DFT results

When oxygen vacancy with incorporated chlorine near the interface between amorphous La2O3 and the amorphous SiO2 beneath it (a-La2O3 side of interface 1, d = 1.8 Å) is calculated with HSE06 hybrid DFT (remark: one site in one model; includes a wider rearrangement of the stack; not checked against measurements), the binding energy (positive if bound) relative to a free Cl atom (Fermi level at the CBM of amorphous La2O3) is 5.43 eV.
When an ordinary bond between two Si atoms with extra Cl close to where SiO2 meets the (001) face of silicon (interface model 3) (1.6 Å from interface 1 on the Si side) is calculated with r2SCAN meta-GGA (remark: one site in one model; the passivant doesn't stay bonded at the defect; the defect moves or rebonds away from this site; its depth differs with its charge; not checked against measurements), the binding energy (positive if bound) relative to a free Cl atom (charge 0 before and after) is 1.70 eV, the binding energy (positive if bound) relative to a free Cl atom (Fermi level at the VBM of Si) is 1.70 eV and the binding energy (positive if bound) relative to a free Cl atom (Fermi level at mid-gap of Si) is 1.70 eV.
We ran HSE06 hybrid DFT on a gallium dangling bond back-bonded to three N atoms with an Cl atom added, near the interface of SiO2 on GaN(1-100) (GaN side of interface 1, d = 0.6 Å) (remark: one site in one model; the site was built around H, so may be tight; a lower structure may be missing; not checked against measurements) and found that its binding energy (positive if bound) relative to a free Cl atom (charge +1 before and after) is 0.27 eV, its binding energy (positive if bound) relative to a free Cl atom (charge 0 before and after) is 2.91 eV, its binding energy (positive if bound) relative to a free Cl atom (Fermi level at mid-gap of GaN) is 1.66 eV and its binding energy (positive if bound) relative to a free Cl atom (Fermi level at the CBM of GaN) is 2.91 eV.
We ran HISS on the Si dangling bond backed by N_2O, with added Cl, in the interface region of Si2N2O on a Si(001) substrate (a-Si2N2O side of interface 2, d = 3.4 Å) (remark: one site in one model; the site was built around H, so may be tight; a lower structure may be missing; not checked against measurements) and found that its binding energy (positive if bound) relative to a free Cl atom (charge 0 before and after) is 2.58 eV, its binding energy (positive if bound) relative to a free Cl atom (Fermi level at the VBM of Si) is 0.59 eV, its binding energy (positive if bound) relative to a free Cl atom (Fermi level at mid-gap of Si) is 1.29 eV and its binding energy (positive if bound) relative to a free Cl atom (Fermi level at the CBM of Si) is 2.00 eV.
We ran r2SCAN meta-GGA on a Ge dangling bond (backed by two O and one Ge) with added Cl near the interface of GeO2 on Ge(001) (model 2) (a-GeO2 side of interface 1, d = 1.2 Å) (remark: one site in one model; the site was built around H, so may be tight; a lower structure may be missing; not checked against measurements) and found that its binding energy (positive if bound) relative to a free Cl atom (charge 0 before and after) is 3.42 eV, its binding energy (positive if bound) relative to a free Cl atom (Fermi level at the VBM of Ge) is 3.11 eV, its binding energy (positive if bound) relative to a free Cl atom (Fermi level at mid-gap of Ge) is 3.24 eV and its binding energy (positive if bound) relative to a free Cl atom (Fermi level at the CBM of Ge) is 3.29 eV.